- wurtzite GaN (space group P63mc), Co on the Ga site (CoGa), charge -1, spin 3/2, about C3v symmetry, nucleus: Ga with 4 N at 1.91 to 1.96 Å, 3.18 Å from the atom with the most spin, mean of 6 alike: PBEsol on HSE06 geometries ⁶⁹Ga quadrupole coupling constant -12.0 MHz, atomic spin population (Voronoi partitioning) 0.008 electrons
- beta-Ga2O3 (space group C2/m), vacancy of Ga, charge +1, spin 1, on the Ga site with 4 O at a mean 1.84 Å, about C1 symmetry, nucleus: Ga with 4 O at 1.80 to 1.99 Å, 6.39 Å from the atom with the most spin: HSE06 (remark: a lower, rearranged state exists; the state is in doubt) ⁶⁹Ga quadrupole coupling constant 52.5 MHz, nuclear quadrupole coupling asymmetry η 0.77, atomic spin population (Voronoi partitioning) -0.001 electrons, net s-electron spin within the atom's projector augmented-wave sphere -0.002 electrons, p-orbital spin population in the atom's PAW sphere -0.003 electrons, d-orbital spin population in the atom's PAW sphere 0.002 electrons
- InGaZnO4 (space group P2/m), F–F complex (F_i–F_i), Ga and Zn ordered in rows, charge -1, spin 1/2, about Cs symmetry, nucleus: Ga with 1 F at 1.89 Å and 5 O at 1.91 to 2.11 Å, 1.91 Å from the atom with the most spin, mean of 2 alike: PBEsol on HSE06 geometries (remark: this charge is never the stable one) ⁶⁹Ga quadrupole coupling constant -23.7 MHz, atomic spin population (Voronoi partitioning) -0.005 electrons